1. 8H-ZnS, under uniaxial strain of +2% in the [0001] direction, other dimensions fixed: PBE strain-induced change in total energy 2.977 meV per atom, uniaxial stress σ (positive in tension) 2.569 GPa
2. GaInSc2O6 (R3), ε_[11-20] = -2.4%, uniaxial: MACE-MPA-0 (machine-learned potential) strain-induced change in total energy 4.158 meV per atom, uniaxial stress σ (positive in tension) -4.607 GPa
3. tetragonal perovskite TiBaO3, -3.6% (001) biaxial strain: PET-MAD-S 1.6 (machine-learned potential) strain-induced change in total energy 27.51 meV per atom, average in-plane normal stress (+ tensile, − compressive) -8.721 GPa
4. ZrMgLi2O4 (I-4m2), ε_[001] = +1.6%, uniaxial: PBEsol strain-induced change in total energy 0.679 meV per atom, uniaxial stress σ (positive in tension) 1.351 GPa
5. SnTiSSe3, 2D sheet, uniaxial strain of +1% parallel to the shortest primitive vector: PET-MAD-S 1.6 (machine-learned potential) strain-induced change in total energy 0.621 meV per atom, uniaxial membrane stress (negative in compression) 0.504 N/m
6. TaTi3Si2Ge2 (Pmmm), -4.5% biaxial strain in the (100) plane, other dimensions held: MACE-MPA-0 (machine-learned potential) strain-induced change in total energy 68.63 meV per atom, average in-plane normal stress (+ tensile, − compressive) -17.26 GPa
7. Ba4As3 (I-43d), ε_[001] = -1.5%, uniaxial: PET-OMat-S (machine-learned potential) strain-induced change in total energy 1.287 meV per atom, uniaxial stress σ (positive in tension) -0.763 GPa
8. ZnMgO2 (R-3m), -1.5% (0001) biaxial strain: PBEsol strain-induced change in total energy 4.889 meV per atom, average in-plane normal stress (+ tensile, − compressive) -5.499 GPa
9. GeSi9 (I-4m2), ε_[100] = -1.6%, uniaxial: SevenNet-l3i5 (machine-learned potential) strain-induced change in total energy 2.079 meV per atom, uniaxial stress σ (positive in tension) -1.997 GPa
10. Fe5Co2 (Fmmm), +1.2% biaxial strain in the (001) plane: PET-OMat-S (machine-learned potential) strain-induced change in total energy 3.066 meV per atom, average in-plane normal stress (+ tensile, − compressive) 3.506 GPa
11. AlIn3N4 (Cm), +0.75% (001) biaxial strain: GFN1-xTB (tight binding) strain-induced change in total energy 0.701 meV per atom, average in-plane normal stress (+ tensile, − compressive) 0.899 GPa
12. InAuMg2 (Pmm2), -2% (010) biaxial strain: PET-OMat-S (machine-learned potential) strain-induced change in total energy 4.237 meV per atom, average in-plane normal stress (+ tensile, − compressive) -1.615 GPa
13. HfSnO4 (Cmmm), -2% uniaxial strain along [010]: MACE-MPA-0 (machine-learned potential) strain-induced change in total energy 5.701 meV per atom, uniaxial stress σ (positive in tension) -7.298 GPa
14. CSi3 (P3m1), +2.4% (0001) biaxial strain: r²SCAN (remark: doubtful) strain-induced change in total energy 13.37 meV per atom
15. Co6MoTa (P4/mmm), +3% (001) biaxial strain: EAM (force field) strain-induced change in total energy 3.427 meV per atom, average in-plane normal stress (+ tensile, − compressive) 1.182 GPa
16. α-Bi2SeO5, (100) in-plane biaxial strain of -4.5%, no out-of-plane cell relaxation: PET-OMat-S+D3(BJ) (machine-learned potential) strain-induced change in total energy 31.95 meV per atom, average in-plane normal stress (+ tensile, − compressive) -7.691 GPa